Ti4Ni5Ga (P4/mmm) | r2SCAN meta-GGA | volume 13.1 Å³ per atom